Calculated properties

- Ca2YCu2 (P4/mbm): r2SCAN meta-GGA bulk modulus B 44 GPa
- Ir1 Ta1 Zn1 (Cmcm): r2SCAN meta-GGA 11 component of the elastic stiffness tensor in Voigt notation 358 GPa, 12 component of the elastic stiffness tensor in Voigt notation 183 GPa, 13 component of the elastic stiffness tensor in Voigt notation 154 GPa, 22 component of the elastic stiffness tensor in Voigt notation 273 GPa, 23 component of the elastic stiffness tensor in Voigt notation 193 GPa, 33 component of the elastic stiffness tensor in Voigt notation 353 GPa
- Au5 Ca6 Ga1 (Immm): r2SCAN meta-GGA computed band gap including spin-orbit coupling 0.00 eV
- Cl8 Na2 Np1 Sr1 (P2/m): r²SCAN+rVV10 shifted to the HSE06 gap principal refractive index at 589 nm (38° from a) 1.71, refractive index for 589 nm light polarised parallel to the b-axis 1.74, n at 589 nm along the indicatrix axis 39° from the crystallographic c axis 1.75
- SrSc2Pt3 (P4/mmm): r2SCAN meta-GGA optical dielectric constant (real part, 633 nm) -6.8, imaginary part of the dielectric function at 633 nm 13
- Ni1 Ta2 (Fmmm): r2SCAN meta-GGA enthalpy of formation -0.09 eV per atom
- B4 Fe2 Ti1 (Immm): r2SCAN meta-GGA PDOS(E<sub>F</sub>) of titanium 3d orbitals per eV per atom of Ti 0.42, PDOS(E<sub>F</sub>) of iron 3d orbitals per eV per atom of Fe 0.69, PDOS(E<sub>F</sub>) of boron 2p orbitals per eV per atom of B 0.11
- Ge1 Mg1 N4 Sr3 (Pnna): r2SCAN meta-GGA 44 component of the elastic stiffness tensor in Voigt notation 27.6 GPa, 55 component of the elastic stiffness tensor in Voigt notation 42.4 GPa, 66 component of the elastic stiffness tensor in Voigt notation 41.3 GPa